Calculated properties

SOGGA run on Fe5Sn (space group P-3m1) finished: density of states within about 0.2 eV of the Fermi level = 0.750 states/eV per atom, spin polarisation near the Fermi level = -33.16 %, largest spin moment on one atom = 2.521 μB
PBEsol+D4 run on (100) CaAl4 surface (space group I4/mmm), 6.4 Å film finished: density of states within about 0.2 eV of the Fermi level = 0.519 states/eV per atom
PBEsol run on Pd5Cu2Sb (space group I4/mmm), (100) surface, 8.1 Å film finished: density of states within about 0.2 eV of the Fermi level = 0.526 states/eV per atom
HSE06 run on (010) La2CoPtGe4 surface (space group Amm2), 4.3 Å film finished: density of states within about 0.2 eV of the Fermi level = 0.426 states/eV per atom
PBEsol run on PdNiCu2 (space group R-3m) finished: density of states within about 0.2 eV of the Fermi level = 0.748 states/eV per atom, mean Fermi velocity = 4.024 10⁵ m/s, largest spin moment on one atom = 0.082 μB
HSE06 run on (110) TaFe surface (space group Pm-3m), 4.3 Å film finished: density of states within about 0.2 eV of the Fermi level = 0.510 states/eV per atom, spin polarisation near the Fermi level = -29.63 %, largest spin moment on one atom = 2.336 μB
HSE12s run on La5FeAg2, (010) film, about 12 Å thick (on the ordered crystal's own axes) finished: density of states within about 0.2 eV of the Fermi level = 0.761 states/eV per atom
r²SCAN run on SrAuP, (100)-oriented slab, about 8 Å thick (on the ordered crystal's own axes), with Hg for the outermost Au finished: density of states within about 0.2 eV of the Fermi level = 0.438 states/eV per atom
HSE06 run on (100) BaAu2GaSi surface (space group P4/nmm), 9.1 Å film (remark: doubtful) finished: density of states within about 0.2 eV of the Fermi level = 0.399 states/eV per atom
vdW-DF3-opt2 run on (100) Cu8GaAl2 surface (space group P-1), 10.6 Å film finished: density of states within about 0.2 eV of the Fermi level = 0.336 states/eV per atom
HISS run on (110) Co3CuAl2 surface (space group P4mm), 7.9 Å film finished: density of states within about 0.2 eV of the Fermi level = 0.233 states/eV per atom, spin polarisation near the Fermi level = 8.82 %, largest spin moment on one atom = 1.884 μB
LDA run on (100) Ag8Sb surface (space group I4/mmm), 8.7 Å film finished: density of states within about 0.2 eV of the Fermi level = 0.274 states/eV per atom
HSE06 run on (001) Sb5Se8 surface (space group F-43m), 11.7 Å film finished: density of states within about 0.2 eV of the Fermi level = 0.280 states/eV per atom
HISS+SOC run on (100) CaRu2C2 surface (space group I4/mmm), 3.8 Å film finished: density of states within about 0.2 eV of the Fermi level = 0.389 states/eV per atom
vdW-DF run on CaLaInGa (space group F-43m), (110) surface, 5.3 Å film finished: density of states within about 0.2 eV of the Fermi level = 1.183 states/eV per atom
HSE06 run on Ti4AuInC2 (space group P-6m2) finished: density of states within about 0.2 eV of the Fermi level = 0.551 states/eV per atom